Simulation summary

KB2F7 [Pca21], temperature: 77 | PET-MAD, anharmonic (SCPH), on a structure that the potential relaxed and DFT didn't | lowest static phonon frequency in the supercell at 77 K (SCPH, machine-learned potential) -3 cm⁻¹ | static ω of the softest cell-doubling phonon (T = 77 K, SCPH, ML potential) -3 cm⁻¹ | static frequency of the lowest Γ-point optical phonon at 77 K from SCPH with a machine-learned potential 12 cm⁻¹ | static frequency of the lowest Γ-point optical phonon, if polar, at 77 K from SCPH with a machine-learned potential 12 cm⁻¹ | lattice anharmonicity σ for thermal plus zero-point displacements at 77 K by SCPH with a machine-learning force field 0.25 | V(77 K) from SCPH with an ML potential 13.69 Å³/atom